Simulation summary

Formula & Symmetry & Theory & Remark & Result \\
\hline
Na4Np3TcN8 & R-3m & r2SCAN & - & DOS(E$_{F}$) (with SOC) 0.25 per eV per atom \\
CaAu$_{4}$Si & Cmcm, no. 63 & r2SCAN & - & density of states at the Fermi energy 0.36 per eV per atom \\
SrNi3Si2 & P63/mmc & r2SCAN & metallic, and in good metals electrons carry most of the heat & Pugh's ductility index (B/G) 2.26; longitudinal sound velocity v$_{L}$ 5.58 km s⁻¹; speed of sound (transverse waves) 2.94 km s⁻¹; mean acoustic wave velocity 3.29 km s⁻¹; Debye temperature T$_{D}$ 391 K; amorphous limit of the lattice thermal conductivity 1.0 W/(m·K) \\
HfRu2Zn & P4/mmm & r2SCAN & - & formation energy from the elements -0.40 eV atom⁻¹ \\
Ba2P6O17 & P21 & r2SCAN & - & calculated E$_{g}$ (direct) 6.26 eV \\
C$_{12}$H$_{26}$Cl$_{4}$N$_{2}$O$_{2}$Pt & P$\bar{1}$, no. 2 & r²SCAN+rVV10 & - & C$_{44}$ 3.0 GPa; C$_{55}$ 3.9 GPa; C$_{66}$ 6.0 GPa; C$_{14}$ -0.2 GPa; C$_{15}$ -0.6 GPa; C$_{16}$ 0.8 GPa \\
Rb2HfSi3O9 & P63/m & r2SCAN & - & shortest Si–O distance 1.60 Å; shortest Hf–O distance 2.07 Å; shortest Rb–O distance 2.96 Å \\
Gd$_{2}$UO$_{6}$ & Immm, no. 71 & r2SCAN & - & electron effective mass for density of states calculations 11 m₀; effective density of states at the conduction band edge at 300 K 8.7e+20 cm^-3; energy difference from the first conduction band to the next with the same spin 0.39 eV; valence-band hole effective mass 1.9 m₀; density-of-states mass m$_{d}$* for holes 3.1 m₀; N$_{V}$ (300 K) 1.4e+20 cm^-3 \\
BaFe(PO$_{4}$)(OH) & P2$_{1}$2$_{1}$2$_{1}$, no. 19 & r²SCAN+U & - & theoretical density 4.56 g/cm³ \\
Pr$_{6}$Fe$_{13}$Hg & I4/mcm, no. 140 & r2SCAN & - & n(Pr 5d) per atom summed over filled states 2.4; centre of gravity of the occupied Pr 5d states with respect to the Fermi energy -1.36 eV; n(Fe 3d) per atom summed over filled states 6.7; centre of gravity of the occupied Fe 3d states with respect to the Fermi energy -2.50 eV; n(Hg 5d) per atom summed over filled states 9.8; centre of gravity of the occupied Hg 5d states with respect to the Fermi energy -7.43 eV \\
PdPtGe$_{2}$ & Pmc2$_{1}$, no. 26 & r2SCAN & - & n(Pd 4d) per atom summed over filled states 9.2; centre of gravity of the occupied Pd 4d states with respect to the Fermi energy -4.08 eV; n(Pt 5d) per atom summed over filled states 9.0; centre of gravity of the occupied Pt 5d states with respect to the Fermi energy -4.28 eV; n(Ge 4s) per atom summed over filled states 1.5; centre of gravity of the occupied Ge 4s states with respect to the Fermi energy -9.20 eV \\
Sc3IrSi3 & C2/m & r2SCAN & - & shortest Ir–Si distance 2.35 Å; Si–Si nearest-neighbor distance 2.41 Å; shortest Sc–Si distance 2.74 Å \\